Calculated properties

Within HSE06, AlAsO3 (R-3) is found to have an n-type Fermi surface complexity factor N_v*K* from HSE06 of 6.2, an effective mass m* of electrons along the axis of smallest mass from the HSE06 hybrid functional of 1.23 m0, a m_e* (HSE06, heaviest direction) of 2.26 m0, a smallest HSE06-calculated vertical energy difference between the electron band and the next band near the CB edge of 0.39 eV, an assured electron Fermi-surface complexity factor N_v*K* at the HSE06 level of 6.2 and an assured DOS mass m_d* for electrons from HSE06 of 4.88 m0.
Within HSE06, ordered ZnSn₀.₅Ge₀.₅N₂ (Pmn2₁) is found to have an n-type Fermi surface complexity factor N_v*K* from HSE06 of 1, an effective mass m* of electrons along the axis of smallest mass from the HSE06 hybrid functional of 0.17 m0, a m_e* (HSE06, heaviest direction) of 0.20 m0, a smallest HSE06-calculated vertical energy difference between the electron band and the next band near the CB edge of 2.21 eV, an assured electron Fermi-surface complexity factor N_v*K* at the HSE06 level of 1 and an assured DOS mass m_d* for electrons from HSE06 of 0.17 m0.